Crystal & Space group & Case & Method & Remark & Result \\
\hline
amorphous InGaZnO_x (In/Ga/Zn molar ratio 3/1/2) & - & O atom (bonded to 2 In and 1 Ga; 3.98 Å from the defect) at interstitial H (charge -1; as a hydroxyl; nearest metals Zn at 2.3 Å, Ga at 2.4 Å, Zn at 2.7 Å, In at 2.8 Å and Ga at 2.8 Å) & HSE06 on r²SCAN geometries & such values missed their lab check; a learned potential made the glass; it may ionize in a larger cell; metals trap two of the electrons, and in HSE06 such forms are almost never as stable as charge +1; includes a lasting rearrangement of the glass & quadrupole coupling C_Q of ¹⁷O 5.91 MHz \\
gas-phase ligand exchange Hf(N(CH3)2)4 + AlH3 → HfH(N(CH3)2)3 + AlH2(N(CH3)2) & - & - & ωB97X-D3(BJ) & - & Hf-N distance (reacting bond in the first reactant) 2.05 Å; Hf-N Mayer bond order (reacting bond in the first reactant) 1.04; Hirshfeld charge on the Hf in the first reactant 0.70 e; Al-H distance (reacting bond in the second reactant) 1.59 Å; Al-H Mayer bond order (reacting bond in the second reactant) 0.95; Hirshfeld charge on the Al in the second reactant 0.49 e \\
gas-phase Si(CF3)F2 fragmenting into Si(CF3)F and atomic fluorine & - & - & ωB97M-V//ωB97X-D3(BJ) & not checked against measurements & bond dissociation energy at 0 K 4.83 eV \\
baddeleyite-type hafnia & - & substitutional Ag impurity at the Hf site (Ag_{Hf}), M_tot = 1 μ_B at q = -2, M_tot = 0 μ_B at q = -3 & HSE & such barriers missed their lab check, and real ones can be far lower & classical capture barrier from the configuration-coordinate curves (electron capture at charge -2) 0.54 eV; Marcus capture barrier (electron capture at charge -2) 0.50 eV \\
gas-phase dissociation MgCp(NCO)⁻ → MgCp⁻ + NCO & - & - & ωB97M-V//ωB97X-D3(BJ) & not checked against measurements & dissociation energy at 0 K 4.16 eV \\
B3-type GaN with Y at 33.3% cation-site occupancy & - & fully relaxed, single Ga32Y16N48 SQS & r²SCAN & not checked against measurements & energy relative to the wurtzite phase 71.7 meV per formula unit \\
gas-phase dissociative ionization e⁻ + CF3COMe → CF3CO⁺ + CH3 + 2 e⁻ & - & parent molecule: 1,1,1-trifluoroacetone & r²SCAN-D4//ωB97X-D3(BJ) & - & thermochemical threshold energy at 0 K 12.27 eV \\
IGZO & No. 10 & substitutional Se impurity at the O site (Se_{O}), with an ordered cation distribution, O site with local environment 1 Ga + 3 In, mean neighbour distance 2.15 Å, net spin moment 0 μB when the charge is +6 and 1 μB when it is +5, in a metastable geometry when it is +6 & HISS & it has rearranged away from the named sites; the same atoms are lower as another defect; one charge is never the lowest (negative U); an unsure charge correction; from an extrapolated curve; such values missed their lab check & relaxation energy (charge +5, from the geometry of charge +6) 2.64 eV \\
Zn(O2CH)⁻/ZnCl(O2CH) DEA channel (gas phase, Cl atom loss with anion rearrangement) & - & - & CCSD(T)//ωB97X-D3(BJ) & not checked against measurements & thermochemical threshold energy at 0 K 2.57 eV \\
initially clean m-ZrO2(-111) after O → 2 F exchange at 5.3 O sites per nm² & - & reaction O(surface) + F2(g) → 2 F(surface) + 1/2 O2(g), periodic surface cell, 1.33 nm² in area & r²SCAN+rVV10 & not checked against measurements & mean reaction energy (from zero up to this coverage) -5.20 eV \\
(101) surface of α-cristobalite SiO2 with a single-silanol density of 4.9 nm⁻² & - & Al atom (bonded to 3 C, and to O of the surface) of intact adsorbed AlEt3, adsorbed at a surface density of 0.61 × 10¹⁴ per cm² & PBEsol ΔSCF on r²SCAN+rVV10 geometries & not checked against measurements & core-level Al 2p3/2 binding-energy shift (relative to Al bonded to 3 C in gaseous AlEt3) -1.42 eV \\
hydrogenated amorphous silicon-carbon alloy (a-SiC:H) with 42 at.% H (model composition Si40C44H60) & - & one HCl molecule, site of lowest insertion energy in one supercell, nearest atom of the unperturbed glass 2.29 Å from its center, tightest contact H–C 1.70 Å & rev-vdW-DF2 on r²SCAN+rVV10 geometries & not checked against measurements; the glass is a bond-switching model; for the intact gas, which may also react with the glass & solution energy (from the free gas, negative if bound) -0.08 eV \\
AlHBr* dissociation to AlH* + Br* at the (110) surface of tungsten & - & - & r²SCAN+rVV10//rev-vdW-DF2 & the same calculation in rev-vdW-DF2 missed its lab check & activation barrier from the adsorbed reactant 0.33 eV \\
β-gallium(III) oxide & No. 12 & substitutional N impurity at the O site (N_{O}), 3-fold O site (2 tetrahedral Ga neighbors), q = 0, 1 unpaired e⁻, defect density 1e20 cm^-3 & PBEsol (partly with r²SCAN force constants) + T-matrix and Boltzmann transport & the same calculation in r2SCAN missed its lab check; leaves out scattering by the defect's spin or reorientation; the longest shear waves are probably too slow & mean phonon-defect scattering rate from the mass change alone (1 THz) 6.8e-05 ns⁻¹ \\
N-terminated rock-salt TaN(111) / bcc Mo(110) junction & - & bottom layer named first, 5:6 surface-cell coincidence, residual strain ≤ 0.7%, close-packed rows at 19° to those of the preceding crystal & PBEsol + Landauer transport & the same calculation in r2SCAN missed its lab check on sharp joins of pure metals; an idealized interface & specific resistance 1.62 fΩ m²; mean electron reflection probability (incident from the lower TaN) 74.5 %; mean electron reflection probability (incident from the upper Mo) 64.5 %; Landauer conductance per area 0.4299 ×10¹⁵ S/m² \\
amorphous InGaZnO_x (In/Ga/Zn molar ratio 3/2/1) & - & In atom (neighbours O at 2.13, 2.16, 2.16 and 2.26 Å; H at 2.32 Å; nearest metal In at 3.20 Å; 2.0 Å from the defect) at an O vacancy holding one H (charge 0; as H on metal; the missing O was bonded to 3 In; nearest metals In at 2.0 Å, In at 2.3 Å, In at 2.5 Å, In at 3.0 Å and In at 3.5 Å) & r²SCAN & not checked against measurements; a learned potential made the glass; it may ionize in a larger cell; this method's Ga and In couplings were 30 to 70% too small in two measured radicals; the isotropic part lacks core polarization; this form is never the stable one in HSE06 & isotropic ¹¹⁵In hyperfine coupling 1641 MHz; principal ¹¹⁵In hyperfine value (smallest in size) 1605 MHz; principal ¹¹⁵In hyperfine value (middle in size) 1610 MHz; principal ¹¹⁵In hyperfine value (largest in size) 1708 MHz \\
amorphous oxide of In and Ga in the atomic ratio 1:2 & - & Ga atom (bonded to 4 O; 2.80 Å from the defect) at interstitial H (charge +1; as a hydroxyl; nearest metals Ga at 2.3 Å, In at 2.5 Å, Ga at 2.7 Å, Ga at 2.8 Å and In at 3.1 Å) & LAK on r²SCAN geometries & such values missed their lab check; a learned potential made the glass & quadrupole coupling C_Q of ⁷¹Ga 15.4 MHz \\
ferroelectric Pca21-phase ZrO2 with uncompensated V_O (4.69% of O sites) & - & Zr32O61 cell at zero stress, coherent polarization reversal via the tetragonal structure & GGA-PBEsol & not checked against measurements & switching barrier 44.9 meV per formula unit; energy of the reversed state relative to the start, with the dopants left in place 0.0 meV per formula unit; spontaneous polarization (half the charge switched along c) 57.9 μC/cm² \\
Cr interstitial impurity inside a free-standing trigonal-prismatic (2H) MoTe2 monolayer & - & - & r²SCAN+rVV10 & such values missed their lab check & transition level above valence band (0/-1) 1.04 eV; transition level below conduction band (0/-1) 0.13 eV; transition level relative to the vacuum level (0/-1) -4.04 eV; transition level above valence band (-1/-2) 1.86 eV; transition level below conduction band (-1/-2) -0.68 eV; transition level relative to the vacuum level (-1/-2) -3.22 eV \\
the gas-phase reaction RuO4 + Si(OOH)(OSiH3)3 → RuO3(OOSi(OSiH3)3)(OH) & - & second reactant: a molecular model of a hydroperoxide; surface modeled: silica & r²SCAN-D4//ωB97X-D3(BJ) & not checked against measurements & activation enthalpy at 298 K (from separated reactants, singlet path) 63.1 kJ/mol \\
Ruddlesden-Popper strontium orthotitanate & No. 139 & - & LDA & the same calculation in r2SCAN+rVV10 missed its lab check & static dielectric constant (at 0 K) 51.3 \\
reaction Si(CH3)2(N(C(CH3)(NCH3))(CH3))* → Si(CH3)(N(C(CH3)(NCH3))(CH3))* + CH3* on Ni(111) & - & - & RPBE//rev-vdW-DF2 & not checked against measurements & reaction energy (each species adsorbed separately) 0.11 eV \\
a 5-atom Ag cluster on Si(100)-(2×1), with one H on each dimer atom & - & lowest form found, unreacted with the surface & r²SCAN+rVV10 & this method missed its lab check; rests on an intact structure that is metastable against reacting with the surface & energy to detach one atom as an isolated adatom 0.91 eV \\
Sb_6 adsorbed on pristine β-Mo2N(001) & - & lowest-lying isomer found, unreacted with the support & RPBE & the same calculation in r2SCAN+rVV10 missed its lab check; a much lower form may have been missed & energy to detach one atom as an isolated adatom 0.72 eV \\